First-principles data

| formula | space group | functional | electron effective mass m* [m₀] |
|---|---|---|---|
| PuBa2CsO6 | P21/c, No. 14 | r2SCAN | 17.00 |